Computed values

* LiBaOH (P4/nmm), V_O[0] defect, 32-atom cell, from the pure elements: DFT (LDA) (remark: doubtful: it includes the strain energy of another functional's geometry) formation energy 6.62 eV
* Sr2Ni4SnAs3 (P-4m2), Bi_Sn defect, 1 in 4: SevenNet-l3i5 (machine-learned potential) energy of substitution 0.58 eV
* ZrTiGe (I4/mmm): DFT (PBEsol) bulk modulus K 137 GPa
* Ti8In (I4/mmm), (1 0 0) surface, 8.9 Å film: hybrid DFT (HSE06) density of states within about 0.2 eV of the Fermi energy 0.927 states/eV per atom
* NbRh (P4/mmm), Re_Nb defect, 1 in 16: DFT (r2SCAN) (remark: doubtful) energy of substitution -0.02 eV
* Cs2ScAgF6 (Fm-3m), (1 1 0) surface, 9.5 Å film: hybrid DFT (HSE06) surface formation energy 0.29 J/m2
* Ba4O3 (P-43m): DFT (PBEsol) longitudinal sound speed in the polycrystalline material 3.245 km s⁻¹, polycrystalline shear wave velocity 1.498 km s⁻¹, Θ_D (elastic) 160.6 K
* MgZn2O3 (Cc), (010) surface, 14.5 Å film: hybrid DFT (HSE06) mean nearest-neighbour (NN) spacing 1.940 Å, separation of the film's two opposite outermost atomic planes 12.88 Å, shortest interatomic distance d_min 1.849 Å